First-principles data

crystal & space group & case & method & remark & result & lab value \\
\hline
orthorhombic NiPdRhFe & Pmmm, no. 47 & - & SevenNet-0 (machine-learned potential) & doubtful: it relaxed to a cell whose proportions differ from the given one's by over 8% & bulk elastic modulus 164 GPa & - \\
TaWMoS6 & - & sheet & optB86b-vdW & doubtful: it includes the strain energy of another functional's geometry & ΔEf -0.99 eV per atom & - \\
monoclinic PtHfSe4 & P2/m, no. 10 & (100) biaxial strain, ε = -1% & PBE+D3(BJ) & - & distance from hafnium to the furthest atom in its first coordination sphere 2.661 Å; out-of-plane strain normal to (100) 0.876 % & - \\
cubic Au7Ta & Im-3m, no. 229 & - & revPBE & - & calculated bandgap energy 0.00 eV & - \\
Nb4VSi & P4/mcc & - & GGA-PBE & - & volume 16.9 Å3/atom & - \\
tetragonal Ga2IrMn & P4/mmm, no. 123 & +1% strain applied along the [100] axis & GGA-PBEsol & - & c 6.431 Å; ρ_calc 11.96 g/cm3; mean distance to the closest neighbouring atom 2.596 Å; shortest bond length from Ir to its first coordination sphere 2.608 Å; distance from iridium to the furthest atom in its first coordination sphere 3.216 Å; average lateral strain -0.344 % & - \\
Na3In & I4/mmm & - & GGA-PBEsol & - & a-axis length 4.831 Å; c 9.817 Å; ρ_calc 2.664 g/cm3; mean distance to the closest neighbouring atom 3.416 Å; shortest bond length from Na to its first coordination sphere 3.416 Å; distance from sodium to the furthest atom in its first coordination sphere 3.443 Å & - \\
tetragonal ordered In0.5Al0.5P & P-4m2, no. 115 & -1% strain applied along the [001] axis & GW (G0W0 from PBE) & - & calculated direct gap Eg,dir 2.394 eV & In0.5Al0.5P (alloy, F-43m): smallest direct gap 2.61 eV (film, 6e+17 carriers per cm³, p-type cladding layer in laser structure, photoreflectance) \\
PbFCl-type zirconium oxysulfide & - & (001) biaxial strain, ε = +0.75% & r2SCAN meta-GGA & - & reciprocal of the direction-averaged inverse hole effective mass 0.488 m_e & - \\
hexagonal ScAuO2 & P63/mmc, no. 194 & - & GLLB-SC & - & reciprocal of the direction-averaged inverse hole effective mass 0.747 m_e & - \\
orthorhombic VZnCsO4 & Pna21, no. 33 & - & PBE+U & - & net spin moment 0.00 μ_B/atom & - \\
rhombohedral TlCuLi2As2 & R3m, no. 160 & under 10 GPa & GGA-PBE & - & electronic density of states near the Fermi level (within about 0.2 eV) 0.107 states/eV per atom & - \\